First-principles data

r²SCAN+U predicts that Sc₃CrO₆ (space group R3̄, #148) has a G of 87 GPa and an elastic modulus of 227 GPa. r²SCAN+rVV10 gives SrCdO₂ (space group R3̄m, #166) a G of 47 GPa and an elastic modulus of 124 GPa. r²SCAN predicts that Ag₂W₂O₇ (space group P1̄, #2) has a G of 24 GPa and an elastic modulus of 65 GPa. r²SCAN gives Y₂Co (space group C2/m, #12) a G of 28 GPa and an elastic modulus of 70 GPa. r²SCAN+rVV10 predicts that Mg₅O(OH)₈ (space group P3̄m1, #164) has a G of 44 GPa and an elastic modulus of 108 GPa. r²SCAN gives Nb15PbB16 (space group Cmm2) a G of 176 GPa and an elastic modulus of 428 GPa. r²SCAN predicts that ZrMnSb (space group P4/nmm, #129) has a G of 37 GPa and an elastic modulus of 100 GPa. r²SCAN predicts that Na₃AgO₂ (space group Ibam, #72) has a G of 31 GPa and an elastic modulus of 80 GPa.